Simulation summary

Q: What does phonons at Γ and the response to a field (r2SCAN) give for monoclinic Na2ZnPtO4 [P2/m]?
A: The relative permittivity εr (static, AMSET input) is 9.8 and the polar phonon effective energy ħω_eff is 50 meV.

Q: What does strained cells' stresses (r2SCAN+rVV10) give for Sc4C3 [I-43d] (temperature: 900, carriers: holes, doping: 19)?
A: The longitudinal (P-wave) modulus fed into AMSET is 221 GPa.

Task: estimate the r2SCAN meta-GGA result for tetragonal Gd2AsO5 [P4/n].
Answer: K0 151 GPa

Q: What does r2SCAN meta-GGA give for monoclinic ScSbS3 [P21/m]?
A: The computed minimum vertical gap between the valence and conduction bands is 1.30 eV.

Task: estimate the r2SCAN meta-GGA result for Nb2SiC [P63/mmc].
Answer: net spin moment 0.00 μB per atom

Task: estimate the r2SCAN meta-GGA result for monoclinic Zr8C3O2 [C2/m].
Answer: ρ 6.61 g/cm3, E_hull (compound itself excluded from the hull) 76 meV atom⁻¹, cohesive energy Ec 7.06 eV atom⁻¹ and D(EF) 0.50 per eV per atom

Q: What does DFT (PBEsol) give for tetragonal Fe4Ir [I4/m]?
A: The average current spin polarisation with electron–phonon scattering alone is 47 %, the maximum spin polarization of the phonon-limited current over all directions is 48 %, the magnitude of the mean spin polarization P of the phonon-limited conductivity is 47 % and the ρph(300 K) along the most conductive axis is 14.31 uOhm cm.

Q: What does r2SCAN, for the best-conducting or the mean polarisation give for cubic NbV2O7 [Pa-3] (remark: above a zero of ε1 at 1.17 eV that is too damped to count)?
A: The lowest plasmon energy (best-conducting or mean polarization) is 9.63 eV.